First-principles data

PbInAlCl6 (P312); r2SCAN+rVV10; m_e* in the ab plane: 0.68 m₀; electron effective mass along c: 2.7 m₀
K3LiPa2S6 (C2/m); r2SCAN+rVV10; electron m* at 8° relative to the a–b plane normal: 3.5 m₀; electron m* at 8° relative to the a axis: 6.7 m₀; electron effective mass along the b axis: 9.1 m₀
RbWBr6 (C2/c); r2SCAN+U+rVV10; electron m* at 6° relative to the a axis: 1.9 m₀; electron effective mass along the b axis: 2.9 m₀; electron m* at 6° relative to the a–b plane normal: 5.3 m₀
Mg4NiO4(OH)2 (P-3m1); r2SCAN+U+rVV10; m_e* in the ab plane: 2.7 m₀
gallium tantalate (GaTaO4) (Cmmm); r²SCAN; electron effective mass along c: 0.43 m₀; effective mass of electrons along the crystallographic a axis: 1.1 m₀; electron effective mass along the b axis: 1.1 m₀
CeErTe3 (Cmcm); r2SCAN+rVV10; effective mass of electrons along the crystallographic a axis: 0.34 m₀; electron effective mass along c: 0.77 m₀; electron effective mass along the b axis: 0.89 m₀
C6H5IO (P212121); r2SCAN+rVV10; effective mass of electrons along the crystallographic a axis: 1.7 m₀; electron effective mass along c: 15 m₀; electron effective mass along the b axis: 15 m₀
Rb2NaNp3O12 (R-3m); r²SCAN; m_e* in the ab plane: 32 m₀
GdSeCl (Pmmn); r2SCAN+rVV10; effective mass of electrons along the crystallographic a axis: 4.4 m₀; electron effective mass along the b axis: 4.5 m₀; electron effective mass along c: 25 m₀
mercury(I) perrhenate (HgReO4) (P2_1/c); r2SCAN+rVV10; electron effective mass along the b axis: 1.5 m₀; electron m* at 2° relative to the a axis: 2.3 m₀
TmYAg2Te4 (Cmm2); r2SCAN+rVV10; electron effective mass along c: 0.39 m₀; electron effective mass along the b axis: 0.58 m₀; effective mass of electrons along the crystallographic a axis: 1.8 m₀
SrV4O9 (P4/n); r2SCAN+U; m_e* in the ab plane: 6.3 m₀